DFT results

GLLB-SC gives a sheet of WS2 (P63/mmc) (1 layer) a mean electron effective mass of 0.31 electron masses.

GGA-PBEsol gives yttrium niobate (P2/c) a mean electron effective mass of 1.81 electron masses.

GGA-PBEsol gives ordered In0.4Ga0.2Al0.4P0.4As0.6 (Pm) a mean electron effective mass of 0.07 electron masses.

PBE+D3 gives a two-dimensional crystal of AgGaBr4 (C2/m) (1 layer) (remark: doubtful) a mean electron effective mass of 0.67 electron masses.